Computed values

When rutile TiO2 ((111) film at +3% biaxial strain, space group Cc, the ideal rutile cell's axes a ≤ b) is calculated with PBEsol on r2SCAN+rVV10 geometries (remark: this method missed its lab check), the optical permittivity along a is 6.80, the optical permittivity along b is 6.80 and the optical permittivity along c is 8.55.
When the RP-type layered perovskite Ca2ZrO4 (stress-free, space group Pbca, the ideal Ruddlesden-Popper cell's axes a ≤ b) is calculated with r2SCAN+rVV10 (remark: not checked against measurements; from finite fields, so perhaps 2-3% low), the optical permittivity along a is 3.86, the optical permittivity along b is 3.86 and the optical permittivity along c is 3.80.
We ran PBEsol on r2SCAN+rVV10 geometries on perovskite-phase BaTiO3 with Zr occupying 1 of the Ti sites in 8 formula units (stress-free, space group R3m, pseudocubic axes a ≤ b ≤ c) (remark: this method missed its lab check) and found that its optical permittivity along a is 5.71, its optical permittivity along b is 5.71 and its optical permittivity along c is 5.71.
We ran PBEsol on r2SCAN+rVV10 geometries on LaAlO3 perovskite ((001) film at 0% biaxial strain, space group C2/c, pseudocubic axes a ≤ b) (remark: this method missed its lab check; its symmetry isn't settled) and found that its optical permittivity along a is 4.81, its optical permittivity along b is 4.81 and its optical permittivity along c is 4.81.
When anatase TiO2 co-doped with 2 La and 1 Mo on Ti sites per 8 formula units (lowest arrangement found, stress-free, space group P1, the ideal anatase cell's axes a ≤ b) is calculated with DFT (LDA) (remark: the same calculation in PBEsol on the r2SCAN+rVV10 structure missed its lab check; the anatase cell is probably only metastable; the anatase cell is partly reconstructed), the optical permittivity along a is 5.48, the optical permittivity along b is 5.89 and the optical permittivity along c is 5.16.
When anatase TiO2 co-doped with 1 Y and 1 V on Ti sites per 8 formula units (lowest arrangement found, stress-free, space group Cm, the ideal anatase cell's axes a ≤ b) is calculated with PBEsol on r2SCAN+rVV10 geometries (remark: this method missed its lab check; functionals give different space groups), the optical permittivity along a is 6.57, the optical permittivity along b is 6.23 and the optical permittivity along c is 5.49.
When Al-substituted anatase TiO2 with 2 Al on the Ti sublattice and 1 vacancy on the O sublattice per 24 f.u. (lowest arrangement found, stress-free, space group P2/m, the ideal anatase cell's axes a ≤ b) is calculated with DFT (PBEsol) (remark: the same calculation in PBEsol on the r2SCAN+rVV10 structure missed its lab check), the optical permittivity along a is 6.38, the optical permittivity along b is 6.18 and the optical permittivity along c is 5.88.
We ran DFT (PBEsol) on rutile TiO2 with 1 Ti replaced by Al and 1 by Ta in a supercell of 8 formula units (lowest arrangement found, (001) film at -2% biaxial strain, space group Cm, the ideal rutile cell's axes a ≤ b) (remark: the same calculation in PBEsol on the r2SCAN+rVV10 structure missed its lab check) and found that its optical permittivity along a is 6.63, its optical permittivity along b is 6.63 and its optical permittivity along c is 7.47.
We ran PBEsol on r2SCAN+rVV10 geometries on LaYbO3 perovskite (stress-free, space group Pnma, pseudocubic axes a ≤ b ≤ c) (remark: this method missed its lab check) and found that its optical permittivity along a is 4.72, its optical permittivity along b is 4.72 and its optical permittivity along c is 4.51.
When perovskite-phase SrTiO3 with Zr occupying 1 of the Ti sites in 4 formula units ((110) film clamped to the lattice of SrRuO3, space group P1, pseudocubic axes a ≤ b) is calculated with PBEsol on r2SCAN+rVV10 geometries (remark: this method missed its lab check; for one orientation of the dopants), the optical permittivity along a is 5.65, the optical permittivity along b is 5.65 and the optical permittivity along c is 5.68.
We ran PBEsol on r2SCAN+rVV10 geometries on a rock-salt MgO supercell with 2 of its 16 Mg atoms replaced by Be (one quasi-random cell, stress-free, space group Cm, pseudocubic axes a ≤ b ≤ c) (remark: this method missed its lab check) and found that its optical permittivity along a is 3.18, its optical permittivity along b is 3.18 and its optical permittivity along c is 3.20.
When Ruddlesden-Popper Sr2TiO4 with 2 La for Sr and 2 Sc for Ti in 4 formula units (lowest arrangement found, stress-free, space group Pc, the ideal Ruddlesden-Popper cell's axes a ≤ b) is calculated with DFT (LDA) (remark: the same calculation in PBEsol on the r2SCAN+rVV10 structure missed its lab check), the optical permittivity along a is 4.75, the optical permittivity along b is 4.75 and the optical permittivity along c is 4.67.
When a perovskite cell of 4 SrTiO3 units with co-substitution of 1 Sr by La and 1 Ti by Al (lowest arrangement found, (001) film at -3% biaxial strain, space group P2, pseudocubic axes a ≤ b) is calculated with DFT (LDA) (remark: the same calculation in PBEsol on the r2SCAN+rVV10 structure missed its lab check; for one orientation of the dopants), the optical permittivity along a is 5.69, the optical permittivity along b is 5.82 and the optical permittivity along c is 5.61.
When perovskite SrHfO3 ((001) film at +1% biaxial strain, space group Pnma, pseudocubic axes a ≤ b) is calculated with PBEsol on r2SCAN+rVV10 geometries (remark: this method missed its lab check), the optical permittivity along a is 4.45, the optical permittivity along b is 4.45 and the optical permittivity along c is 4.41.
When rutile-phase TiO2 ((110) film strained 50% of the way to the lattice of WO2, space group Imma, the ideal rutile cell's axes a ≤ b) is calculated with DFT (PBEsol) (remark: the same calculation in PBEsol on the r2SCAN+rVV10 structure missed its lab check), the optical permittivity along a is 6.70, the optical permittivity along b is 6.70 and the optical permittivity along c is 8.46.
We ran PBEsol on r2SCAN+rVV10 geometries on LaLuO3 perovskite ((001) film at 0% biaxial strain, space group Pnma, pseudocubic axes a ≤ b) (remark: this method missed its lab check) and found that its optical permittivity along a is 4.71, its optical permittivity along b is 4.52 and its optical permittivity along c is 4.71.
We ran DFT (LDA) on rutile TiO2 with 2 Al for Ti and 1 O vacancy in 16 formula units (lowest arrangement found, (101) film at -1% biaxial strain, space group P1, the ideal rutile cell's axes) (remark: the same calculation in PBEsol on the r2SCAN+rVV10 structure missed its lab check; the rutile cell can't hold a distortion that may lower it; for one orientation of the dopants) and found that its optical permittivity along a is 6.34, its optical permittivity along b is 6.31 and its optical permittivity along c is 7.70.
We ran PBEsol on r2SCAN+rVV10 geometries on perovskite SrTiO3 with 1 Ba for Sr in 4 formula units ((001) film clamped to the lattice of SrMoO3, space group Pmm2, pseudocubic axes a ≤ b) (remark: this method missed its lab check; for one orientation of the dopants) and found that its optical permittivity along a is 5.92, its optical permittivity along b is 5.92 and its optical permittivity along c is 6.27.
We ran DFT (PBEsol) on perovskite BaSnO3 ((001) film at 0% biaxial strain, space group I4/mcm, pseudocubic axes a ≤ b) (remark: the same calculation in PBEsol on the r2SCAN+rVV10 structure missed its lab check; its symmetry isn't settled; the gap is narrow, which makes responses unsure) and found that its optical permittivity along a is 4.97, its optical permittivity along b is 4.99 and its optical permittivity along c is 4.99.
When Ruddlesden-Popper Sr4Ti3O10 with 1 Al_Ti + 1 Nb_Ti in a supercell of 2 formula units (lowest arrangement found, stress-free, space group C2/m, the ideal Ruddlesden-Popper cell's axes a ≤ b) is calculated with DFT (LDA) (remark: the same calculation in PBEsol on the r2SCAN+rVV10 structure missed its lab check; its symmetry isn't settled), the optical permittivity along a is 5.30, the optical permittivity along b is 5.30 and the optical permittivity along c is 5.07.
We ran DFT (PBEsol) on the RP-type layered perovskite Sr5Ti4O13 ((001) film at -1% biaxial strain, space group Ccce, the ideal Ruddlesden-Popper cell's axes a ≤ b) (remark: the same calculation in PBEsol on the r2SCAN+rVV10 structure missed its lab check) and found that its optical permittivity along a is 5.89, its optical permittivity along b is 5.89 and its optical permittivity along c is 5.64.
When rutile-phase TiO2 ((111) film strained 50% of the way to the lattice of RuO2, space group C2/m, the ideal rutile cell's axes a ≤ b) is calculated with DFT (PBEsol) (remark: the same calculation in PBEsol on the r2SCAN+rVV10 structure missed its lab check), the optical permittivity along a is 7.26, the optical permittivity along b is 7.26 and the optical permittivity along c is 8.67.
When anatase TiO2 co-doped with 1 Ga and 1 P on Ti sites per 8 formula units (lowest arrangement found, stress-free, space group P1, the ideal anatase cell's axes a ≤ b) is calculated with DFT (PBEsol) (remark: the same calculation in PBEsol on the r2SCAN+rVV10 structure missed its lab check), the optical permittivity along a is 5.91, the optical permittivity along b is 5.48 and the optical permittivity along c is 4.74.
We ran PBEsol on r2SCAN+rVV10 geometries on perovskite BaTiO3 with 2 Y for Ba and 1 Ba vacancy in 8 formula units (lowest arrangement found, stress-free, space group P4mm, pseudocubic axes a ≤ b ≤ c) (remark: this method missed its lab check; functionals give different forms of the perovskite cell) and found that its optical permittivity along a is 5.87, its optical permittivity along b is 5.87 and its optical permittivity along c is 4.98.
When anatase TiO2 co-doped with 1 Sr and 2 Ta on Ti sites per 16 formula units (lowest arrangement found, stress-free, space group C2, the ideal anatase cell's axes a ≤ b) is calculated with DFT (PBEsol) (remark: the same calculation in PBEsol on the r2SCAN+rVV10 structure missed its lab check), the optical permittivity along a is 6.22, the optical permittivity along b is 6.22 and the optical permittivity along c is 5.66.
We ran DFT (PBEsol) on a perovskite SrTiO3/BaTiO3 (110) superlattice (2 and 2 cation planes in turn, stress-free, space group Pc, pseudocubic axes a ≤ b) (remark: the same calculation in PBEsol on the r2SCAN+rVV10 structure missed its lab check) and found that its optical permittivity along a is 6.08, its optical permittivity along b is 6.08 and its optical permittivity along c is 6.16.
We ran DFT (LDA) on anatase TiO2 with 2 O replaced by N and 1 O vacancy per 8 f.u. (lowest arrangement found, stress-free, space group C2/m, the ideal anatase cell's axes a ≤ b) (remark: the same calculation in PBEsol on the r2SCAN+rVV10 structure missed its lab check) and found that its optical permittivity along a is 6.37, its optical permittivity along b is 6.47 and its optical permittivity along c is 6.39.
When rutile-phase SnO2 (stress-free, space group P42/mnm, the ideal rutile cell's axes a ≤ b) is calculated with r2SCAN+rVV10 (remark: not checked against measurements; from finite fields, so perhaps 2-3% low), the optical permittivity along a is 3.21, the optical permittivity along b is 3.21 and the optical permittivity along c is 3.59.
When SrTiO3 perovskite ((001) film clamped to the lattice of SrVO3, space group I4cm, pseudocubic axes a ≤ b) is calculated with DFT (LDA) (remark: the same calculation in PBEsol on the r2SCAN+rVV10 structure missed its lab check), the optical permittivity along a is 6.31, the optical permittivity along b is 6.31 and the optical permittivity along c is 5.98.
We ran DFT (LDA) on Al-doped rutile TiO2 with 1 Al replacing Ti and 1 interstitial H per 8 formula units (lowest arrangement found, (101) film clamped to the lattice of SnO2, space group P1, the ideal rutile cell's axes) (remark: the same calculation in PBEsol on the r2SCAN+rVV10 structure missed its lab check; for one orientation of the dopants) and found that its optical permittivity along a is 5.92, its optical permittivity along b is 5.82 and its optical permittivity along c is 7.28.
We ran DFT (LDA) on rutile TiO2 with 2 La_Ti and 1 V_O per 8-f.u. cell (lowest arrangement found, stress-free, space group P1, the ideal rutile cell's axes a ≤ b) (remark: the same calculation in PBEsol on the r2SCAN+rVV10 structure missed its lab check; the rutile cell is probably only metastable; the rutile cell is partly reconstructed) and found that its optical permittivity along a is 5.01, its optical permittivity along b is 5.13 and its optical permittivity along c is 5.51.
We ran DFT (PBEsol) on anatase TiO2 co-doped with 2 In and 1 Mo on Ti sites per 8 formula units (lowest arrangement found, stress-free, space group P1, the ideal anatase cell's axes a ≤ b) (remark: the same calculation in PBEsol on the r2SCAN+rVV10 structure missed its lab check) and found that its optical permittivity along a is 5.80, its optical permittivity along b is 6.09 and its optical permittivity along c is 5.65.